Calculated properties

According to r2SCAN+rVV10, the reaction F* + MoCl5 → Cl* + MoFCl4 on a-Al2O3 surface covered with fluorine at 7.2 atoms/nm² (1.11 nm² supercell) (remark: one patch of a glass that a learned potential made; other bonds change too; the slab has a lower form) has a product-state length of the newly formed Cl–Al bond of 2.26 Å.